DFT results

Calculations on the point defect Ti_Cr (site 2 of 2) in WMo2CrN4 (P3m1, no. 156) (16.7% Ti) with HSE06 yield a density of states within about 0.4 eV of the Fermi level of 0.318 states/eV per atom.

With PBEsol+DMFT, we obtain for In substituting for Pb in PbNbO3 (Pm-3m) (25% In) a largest lasting moment of a d shell in the paramagnet of 0.152 μB and a largest instantaneous moment of a d shell of 1.460 μB.

Calculations on Sr2Pd2In3 (C2/m, no. 12) with r²SCAN yield a shortest distance between two atoms of 2.748 Å.

Calculations on the (110) surface of HfZr2NbN4 (P4/mmm) (11.2 Å film) with HSE03 yield a calculated band gap of 0.00 eV.

With r²SCAN+rVV10, we obtain for the point defect Pb_Te^{0} (site 1 of 2) in Pb3CdSeTe3 (Pmmm, no. 47) (32-atom cell, from the pure elements) (remark: doubtful) a formation energy of 2.01 eV.

Calculations on In4SiCS2 (I-42m, no. 121) with PET-OMAD-S+D3(BJ) (machine-learned potential) yield a shear modulus (Hill average) of 32.31 GPa, a Young's modulus (Hill average) of 83.73 GPa, a highest zone-centre vibration of the computed cell of 586.3 cm⁻¹, an energy of mixing from In2CS and In2SiS in the P-4m2 structure of 4.599 meV/atom, a Poisson's ratio (Hill average) of 0.296 and a longitudinal speed of sound in a polycrystal of 4.668 km/s.

With r²SCAN, we obtain for Cd3SnS2TeSe (Pmm2) a mean distance from Te to its 6 nearest neighbours of 2.955 Å.

Calculations on MnFe6Co (I4/mmm, no. 139) with PBEsol yield a density of states within about 0.4 eV of the Fermi level of 1.058 states/eV per atom, a spin polarisation near the Fermi level of 32.24 % and a largest spin moment on one atom of 2.232 μB.

Calculations on HfGe3O8 (P2, no. 3) with PBEsol yield an onset of strong absorption (10 per μm) of 4.296 eV, a reflectance at 589 nm of 14.85 %, a refractive index at 589 nm of 2.254, an extinction coefficient at 589 nm of 0.000, a refractive index at 193 nm of 2.556 and an extinction coefficient at 193 nm of 0.940.

Calculations on the (110) surface of Fe4GaAl5 (P4/mmm) (8.2 Å film) with r²SCAN (remark: doubtful: it includes the strain energy of another functional's geometry) yield a surface energy of 1.39 J/m².

With MS-PBEl, we obtain for the (100) ordered SnS0.2Se0.8 surface (C2/m, no. 12) (6.0 Å film) an ionization energy of 4.80 eV.

Calculations on the point defect Ag_Pd (next to 2 In and 10 Pd) in Pd5In (R32, no. 155) (1 in 20) with HSE06 (remark: doubtful) yield a density of states within about 0.4 eV of the Fermi level of 0.406 states/eV per atom.

With PET-OMat-S (machine-learned potential), we obtain for Ce2Ni2Sn (Immm, no. 71) a volume of 20.6 Å³ per atom.

With BEEF-vdW, we obtain for Ti4TaCo5 (P4/mmm, no. 123) a density of states within about 0.2 eV of the Fermi level of 0.915 states/eV per atom, a spin polarisation near the Fermi level of 46.18 % and a largest spin moment on one atom of 1.202 μB.

With HSE06, we obtain for Zr6RuSe2 (P-62m) a density of states within about 0.4 eV of the Fermi level of 0.556 states/eV per atom, a shear modulus (Hill average) of 67.11 GPa, a Young's modulus (Hill average) of 171.8 GPa, an elastic constant C11 of 208.6 GPa, an elastic constant C12 of 81.29 GPa and an elastic constant C13 of 98.51 GPa.

With PET-OMat-S (machine-learned potential), we obtain for the point defect Vac_Sr^{0} (6-fold site) in Sr4HfO6 (R-3c, no. 167) (44-atom cell, from the pure elements) a formation energy of 5.73 eV.